Task: estimate the optPBE-vdW result for the Y4HfN5(1 1 0) surface (space group I4/m) (21.3 Å film).
Answer: DOS within ~0.2 eV of EF 0.210 states/eV per atom

Q: What does vdW-DF3-opt2 give for the L12 AuCu3(3 1 1) surface (5.6 Å film) (remark: doubtful)?
A: The DOS within ~0.2 eV of EF is 0.397 states/eV per atom.